DFT results

Task: estimate the r²SCAN+rVV10 result for BN2Sb in #187.
Answer: electronic density of states near the Fermi level (within about 0.4 eV) 0.197 states/eV per atom